Calculated properties

GGA-PBEsol run on 2H-CuO₂Sc, vanadium dopant on a Cu site, 25% V-doped (remark: doubtful: the moment doesn't fit the electron count, so bands are partly filled on this k-mesh) finished: net spin moment of the cell = 2.12 μB, largest spin moment on one atom = 1.400 μB
GGA-PBEsol run on iron(III) vanadate-IV, neutral vacant Fe site (Va_Fe), simulation box of 24 atoms (remark: not the ground state; doubtful: the cell isn't fully relaxed) finished: net spin moment of the cell = 10 μB, largest spin moment on one atom = 3.609 μB
GGA-PBEsol run on Tl2PtCl5Br in I4mm, neutral Br vacancy, 36-atom cell finished: net spin moment of the cell = 1 μB, largest spin moment on one atom = 0.423 μB
r²SCAN run on K2PbHfSe4 in P2/m, Ta substituting for Hf, 1 in 4 finished: net spin moment of the cell = 1 μB, largest spin moment on one atom = 0.626 μB
GGA-PBEsol run on rubidium actinium yttrium selenide (Rb₂AcYSe₄) in P2/m, As dopant on a Se site (As_Se) (next to 2 Ac, 3 Rb and 1 Y), 1 out of 16 finished: net spin moment of the cell = 0.999 μB, largest spin moment on one atom = 0.293 μB
GGA-PBEsol run on tantalum niobium oxide (TaNbO₅) in Pm, neutral vacant Ta site (Va_Ta), simulation box of 28 atoms (remark: doubtful: the moment doesn't fit the electron count, so bands are partly filled on this k-mesh) finished: net spin moment of the cell = 4.554 μB, largest spin moment on one atom = 0.892 μB
HSE run on NiAs-type MgTe in P63/mmc, Ti substituting for Mg, 1 in 36 finished: net spin moment of the cell = 2 μB, largest spin moment on one atom = 1.538 μB
mBJ run on AgAlO₄Si in I4̄, B dopant on a Si site (B_Si), 1 out of 5 finished: net spin moment of the cell = 1 μB, largest spin moment on one atom = 0.161 μB
DFT-LDA run on indium gallium aluminum antimonide (InGaAlSb₃) in P3m1, Si dopant on an Al site (Si_Al) (site 2 of 2), 25% Si-doped (remark: doubtful) finished: net spin moment of the cell = 0.129 μB, largest spin moment on one atom = 0.076 μB
r²SCAN run on Br₂IK in R3̄m, neutral vacant Br site (Va_Br), simulation box of 28 atoms finished: net spin moment of the cell = 1 μB, largest spin moment on one atom = 0.474 μB
DFT-LDA run on GeIn₂O₇Si in Cm, Pb dopant on an In site (Pb_In), 1 out of 6 finished: net spin moment of the cell = 0.926 μB, largest spin moment on one atom = 0.230 μB
v2-sregTM run on monoclinic yttrium orthoniobate, Te dopant on a Nb site (Te_Nb), 1 out of 8 finished: net spin moment of the cell = 1.034 μB, largest spin moment on one atom = 0.193 μB
TM run on MgSeO₃ (magnesium selenite) in Pnma, P dopant on an O site (P_O) (site 2 of 2), 1 out of 24 finished: net spin moment of the cell = 1 μB, largest spin moment on one atom = 0.319 μB
HSE06+D3(BJ) run on niobium molybdenum vanadium sulfide (Nb₂MoVS₈) in Pmm2, neutral vacant Nb site (Va_Nb) (site 2 of 2), simulation box of 24 atoms finished: net spin moment of the cell = 0.966 μB, largest spin moment on one atom = 1.148 μB
DFT-LDA run on gallium aluminum antimonide (GaAl₅Sb₆) in Pmm2, neutral Ga on the Sb site (Ga_Sb) (site 1 of 4), simulation box of 48 atoms (remark: doubtful) finished: net spin moment of the cell = 0.003 μB
optB88-vdW run on indium aluminum phosphide (InAl₃P₄) in P4̄m2, Sn dopant on an In site (Sn_In), 1 out of 4 (remark: doubtful) finished: net spin moment of the cell = 0.479 μB, largest spin moment on one atom = 0.069 μB
AK13 run on zinc indium vanadium oxide (ZnIn₂VO₆) in P1, neutral vanadium on the In site (site 1 of 2), simulation box of 30 atoms finished: net spin moment of the cell = 4.996 μB, largest spin moment on one atom = 1.821 μB
GGA-PBEsol run on F₆GeHg in R3̄, In dopant on a Hg site (In_Hg), 1 out of 4 (remark: doubtful) finished: net spin moment of the cell = 0.236 μB, largest spin moment on one atom = 0.017 μB
DFT-LDA run on barium rhodium fluoride (BaRh₂F₁₂) in P1̄, O dopant on a F site (O_F) (site 2 of 6), 1 out of 24 (remark: doubtful: the moment doesn't fit the electron count, so bands are partly filled on this k-mesh) finished: net spin moment of the cell = 8.817 μB, largest spin moment on one atom = 1.137 μB
r²SCAN+rVV10 run on Ba₂HO₆Os in Cm, neutral vacant O site (Va_O) (site 4 of 5), simulation box of 30 atoms (remark: not the ground state) finished: net spin moment of the cell = 5 μB, largest spin moment on one atom = 1.171 μB
r²SCAN run on Al₁₅Ga₆P₁₉Si₂ in P1, far configuration (remark: doubtful: the moment doesn't fit the electron count, so bands are partly filled on this k-mesh) finished: net spin moment of the cell = 0.501 μB, largest spin moment on one atom = 0.070 μB
rVV10 run on bismuth aluminum oxide (BiAlO₃) in P4mm, Ge dopant on a Bi site (Ge_Bi), 1 out of 8 finished: net spin moment of the cell = 1 μB, largest spin moment on one atom = 0.322 μB
HSE run on hexagonal K3Bi in P63/mmc, S substituting for Bi, 1 in 6 (remark: doubtful) finished: net spin moment of the cell = 0.993 μB
GGA-PBEsol run on PdSO₄ (palladium(II) sulfate) in C2/c, P dopant on an O site (P_O) (site 2 of 2), 1 out of 32 finished: net spin moment of the cell = 1 μB, largest spin moment on one atom = 0.324 μB